Calculated properties

SSe2Te3Zn6 (Pmm2); PET-OMAD-S (machine-learned potential); GH 25.69 GPa; Young's modulus (Voigt–Reuss–Hill average) 66.89 GPa; Hill-averaged Poisson ratio 0.302; polycrystalline P-wave velocity 4.079 km s⁻¹; polycrystalline shear wave velocity 2.172 km s⁻¹; Debye temperature (elastic) 248.7 K
MgZrS2 (P63/mmc); MACE-MPA-0+D3(BJ) (machine-learned potential); GH 64.07 GPa; Young's modulus (Voigt–Reuss–Hill average) 162.9 GPa; second-order elastic constant C11 197.0 GPa; second-order elastic constant C12 82.40 GPa; second-order elastic constant C13 72.19 GPa; second-order elastic constant C33 220.3 GPa
Cd3Mg3Se4Te2 (P3m1); PET-OMAD-S+D3(BJ) (machine-learned potential); GH 11.50 GPa; Young's modulus (Voigt–Reuss–Hill average) 31.92 GPa; second-order elastic constant C11 67.80 GPa; second-order elastic constant C12 40.47 GPa; second-order elastic constant C13 35.41 GPa; second-order elastic constant C33 70.78 GPa
Ag3Co (Pm-3m); EAM (force field); GH 46.58 GPa; Young's modulus (Voigt–Reuss–Hill average) 124.4 GPa; second-order elastic constant C11 161.7 GPa; second-order elastic constant C12 108.3 GPa; second-order elastic constant C44 67.58 GPa; Hill-averaged Poisson ratio 0.336
F6NaPtTl2 (I4/mmm); SevenNet-0 (machine-learned potential) (remark: doubtful); GH 14.68 GPa; Young's modulus (Voigt–Reuss–Hill average) 38.90 GPa; Hill-averaged Poisson ratio 0.325; polycrystalline P-wave velocity 2.777 km s⁻¹; polycrystalline shear wave velocity 1.414 km s⁻¹; Debye temperature (elastic) 184.4 K
AlAs6BGa4 (P3m1); PET-OMat-S (machine-learned potential); GH 41.21 GPa; Young's modulus (Voigt–Reuss–Hill average) 102.6 GPa; second-order elastic constant C11 123.6 GPa; second-order elastic constant C12 41.07 GPa; second-order elastic constant C13 31.99 GPa; second-order elastic constant C33 147.4 GPa
AlCoCu (P3m1); PET-OMat-S (machine-learned potential); GH 55.00 GPa; Young's modulus (Voigt–Reuss–Hill average) 144.4 GPa; second-order elastic constant C11 194.3 GPa; second-order elastic constant C12 97.73 GPa; second-order elastic constant C13 84.19 GPa; second-order elastic constant C33 237.1 GPa
AgPPt5 (P4/mmm); PET-OMat-S (machine-learned potential); GH 43.76 GPa; Young's modulus (Voigt–Reuss–Hill average) 122.1 GPa; second-order elastic constant C11 242.7 GPa; second-order elastic constant C12 207.8 GPa; second-order elastic constant C13 153.7 GPa; second-order elastic constant C33 243.5 GPa
Ag4Ca2GaZn3 (P-4m2); MACE-MPA-0 (machine-learned potential); GH 10.08 GPa; Young's modulus (Voigt–Reuss–Hill average) 28.28 GPa; second-order elastic constant C11 50.48 GPa; second-order elastic constant C12 44.60 GPa; second-order elastic constant C13 47.85 GPa; second-order elastic constant C33 69.66 GPa
Cr4W (I4/m); MACE-MPA-0 (machine-learned potential); GH 106.6 GPa; Young's modulus (Voigt–Reuss–Hill average) 281.3 GPa; second-order elastic constant C11 418.2 GPa; second-order elastic constant C12 193.5 GPa; second-order elastic constant C13 158.5 GPa; second-order elastic constant C33 473.5 GPa
AgHg2S2ScSe2 (P1); PET-OMAD-S (machine-learned potential); GH 10.30 GPa; Young's modulus (Voigt–Reuss–Hill average) 28.69 GPa; Hill-averaged Poisson ratio 0.393; polycrystalline P-wave velocity 3.053 km s⁻¹; polycrystalline shear wave velocity 1.282 km s⁻¹; Debye temperature (elastic) 146.2 K
Au2ScSn (R-3m); MACE-MPA-0 (machine-learned potential); GH 11.26 GPa; Young's modulus (Voigt–Reuss–Hill average) 32.46 GPa; second-order elastic constant C11 94.13 GPa; second-order elastic constant C12 90.99 GPa; second-order elastic constant C44 30.43 GPa; highest zone-center phonon frequency of the computed cell 152.3 cm⁻¹
Mg2Co2Ga3 (C2/m); SevenNet-l3i5 (machine-learned potential); GH 26.97 GPa; Young's modulus (Voigt–Reuss–Hill average) 73.30 GPa; Hill-averaged Poisson ratio 0.359; polycrystalline P-wave velocity 4.636 km s⁻¹; polycrystalline shear wave velocity 2.176 km s⁻¹; Debye temperature (elastic) 291.6 K
MgTe2Zr (P63/mmc); MACE-MPA-0+D3(BJ) (machine-learned potential); GH 43.17 GPa; Young's modulus (Voigt–Reuss–Hill average) 108.5 GPa; second-order elastic constant C11 109.3 GPa; second-order elastic constant C12 38.72 GPa; second-order elastic constant C13 59.66 GPa; second-order elastic constant C33 150.3 GPa
CdMn3Se2Te2 (R3m); MACE-MPA-0 (machine-learned potential) (remark: not the ground state); GH 13.39 GPa; Young's modulus (Voigt–Reuss–Hill average) 36.09 GPa; second-order elastic constant C11 60.93 GPa; second-order elastic constant C12 31.16 GPa; second-order elastic constant C13 27.17 GPa; second-order elastic constant C33 63.07 GPa
AsIn2P (P-4m2); DFT-r2SCAN; GH 31.73 GPa; Young's modulus (Voigt–Reuss–Hill average) 81.53 GPa; relative energy vs. the P3m1 polymorph -6.99 meV/atom; Hill-averaged Poisson ratio 0.285; empirically predicted hardness HV 4.792 GPa
AlPd3 (Pm-3m), fixed Pd3Sn cell; PET-OMAD-S (machine-learned potential); GH 32.32 GPa; Young's modulus (Voigt–Reuss–Hill average) 88.72 GPa; second-order elastic constant C11 136.9 GPa; second-order elastic constant C12 105.7 GPa; second-order elastic constant C44 52.37 GPa; Hill-averaged Poisson ratio 0.373
MgMo3 (Pm-3n), fixed Mo3Zn cell; HISS (remark: doubtful: the k-mesh, or the interpolation on it, may be too coarse); GH 75.27 GPa; Young's modulus (Voigt–Reuss–Hill average) 206.3 GPa; second-order elastic constant C44 42.25 GPa
dirubidium oxide (Pnma); DFT-r2SCAN; GH 10.59 GPa; Young's modulus (Voigt–Reuss–Hill average) 27.78 GPa; Hill-averaged Poisson ratio 0.311; polycrystalline P-wave velocity 2.987 km s⁻¹; polycrystalline shear wave velocity 1.563 km s⁻¹
Ni3PtTa8 (Ibam); PET-OMat-S (machine-learned potential); GH 79.45 GPa; Young's modulus (Voigt–Reuss–Hill average) 211.9 GPa; highest zone-center phonon frequency of the computed cell 328.0 cm⁻¹; energy relative to the ordered P422 structure -2.277 meV/atom; Hill-averaged Poisson ratio 0.334; polycrystalline P-wave velocity 4.522 km s⁻¹
BeCd2HgS4 (I-42m); PET-OMat-S (machine-learned potential); GH 24.81 GPa; Young's modulus (Voigt–Reuss–Hill average) 65.47 GPa; second-order elastic constant C11 81.65 GPa; second-order elastic constant C12 49.74 GPa; second-order elastic constant C13 49.92 GPa; second-order elastic constant C33 81.71 GPa
AlMgRu (Amm2); PET-MAD-S 1.6 (machine-learned potential); GH 56.17 GPa; Young's modulus (Voigt–Reuss–Hill average) 145.3 GPa; Hill-averaged Poisson ratio 0.293; polycrystalline P-wave velocity 5.823 km s⁻¹; polycrystalline shear wave velocity 3.150 km s⁻¹; Debye temperature (elastic) 425.4 K
K2NiF4-type Ba2O4Zr; PET-OMAD-S (machine-learned potential); GH 56.15 GPa; Young's modulus (Voigt–Reuss–Hill average) 144.1 GPa; second-order elastic constant C11 217.7 GPa; second-order elastic constant C12 53.06 GPa; second-order elastic constant C13 66.46 GPa; second-order elastic constant C33 187.5 GPa
MgPbSeTe (Pmn21); DFT-r2SCAN; GH 13.23 GPa; Young's modulus (Voigt–Reuss–Hill average) 33.98 GPa; Hill-averaged Poisson ratio 0.284; polycrystalline P-wave velocity 2.745 km s⁻¹; polycrystalline shear wave velocity 1.507 km s⁻¹
As2Gd6P3Te (C2/m); MACE-MPA-0 (machine-learned potential); GH 50.95 GPa; Young's modulus (Voigt–Reuss–Hill average) 124.8 GPa; Hill-averaged Poisson ratio 0.225; polycrystalline P-wave velocity 4.470 km s⁻¹; polycrystalline shear wave velocity 2.664 km s⁻¹; Debye temperature (elastic) 299.0 K
CdMg3O4 (Cmmm); DFT-r2SCAN; GH 98.11 GPa; Young's modulus (Voigt–Reuss–Hill average) 244.2 GPa; Hill-averaged Poisson ratio 0.244; polycrystalline P-wave velocity 7.617 km s⁻¹; polycrystalline shear wave velocity 4.429 km s⁻¹; Debye temperature (elastic) 671.4 K
FePt3Ni8 (P2/m); SevenNet-l3i5 (machine-learned potential); GH 76.69 GPa; Young's modulus (Voigt–Reuss–Hill average) 204.5 GPa; Hill-averaged Poisson ratio 0.333; polycrystalline P-wave velocity 4.918 km s⁻¹; polycrystalline shear wave velocity 2.460 km s⁻¹; Debye temperature (elastic) 357.6 K
Ga2Ni2Pb (P63/mmc); DFT-r2SCAN (remark: doubtful); GH 40.65 GPa; Young's modulus (Voigt–Reuss–Hill average) 108.3 GPa; Hill-averaged Poisson ratio 0.332; polycrystalline P-wave velocity 4.164 km s⁻¹; polycrystalline shear wave velocity 2.088 km s⁻¹; Debye temperature (elastic) 273.7 K
Ag2Se3Si (Cc); PET-OMat-S+D3(BJ) (machine-learned potential); GH 15.90 GPa; Young's modulus (Voigt–Reuss–Hill average) 42.14 GPa; Hill-averaged Poisson ratio 0.325; polycrystalline P-wave velocity 3.236 km s⁻¹; polycrystalline shear wave velocity 1.648 km s⁻¹; Debye temperature (elastic) 194.1 K
CsMnVF6 (P312); MACE-MPA-0 (machine-learned potential); GH 7.09 GPa; Young's modulus (Voigt–Reuss–Hill average) 18.66 GPa; second-order elastic constant C11 63.48 GPa; second-order elastic constant C12 37.04 GPa; second-order elastic constant C13 3.05 GPa; second-order elastic constant C33 9.70 GPa
HfSc3Ru6Ni2 (R3m); PET-OMat-S (machine-learned potential); GH 63.60 GPa; Young's modulus (Voigt–Reuss–Hill average) 171.3 GPa; second-order elastic constant C11 285.5 GPa; second-order elastic constant C12 179.8 GPa; second-order elastic constant C13 111.9 GPa; second-order elastic constant C33 300.5 GPa
Mn4CuTe8 (F-43m); PET-OMat-S (machine-learned potential); GH 14.23 GPa; Young's modulus (Voigt–Reuss–Hill average) 37.29 GPa; second-order elastic constant C11 51.76 GPa; second-order elastic constant C12 23.27 GPa; second-order elastic constant C44 14.22 GPa; Hill-averaged Poisson ratio 0.310